Calculated properties

cubic ZnTe in F-43m, No. 216 by DD-r²SCANH with spin-orbit coupling -> lowest direct band-to-band transition energy minus band gap in DD-r2SCANH 0.00 eV
trigonal In2Mg2Te5 in P-3m1, No. 164 by Boltzmann equation in r²SCAN+rVV10 -> fraction of the phonon thermal conductivity carried by interband tunneling at 300 K (r2SCAN BTE) 6.53 %, ratio of κL in the most conductive direction to that in the least conductive at 300 K (Boltzmann transport, r²SCAN) 3.50, minimum over directions of the lattice thermal conductivity κl at 300 K from r2SCAN Boltzmann transport 0.63 W/(m K), mean relative phonon linewidth at 300 K (BTE, r2SCAN) 5.22 %, average κ_lat (r2SCAN+vdW, 300 K) 1.68 W/(m K)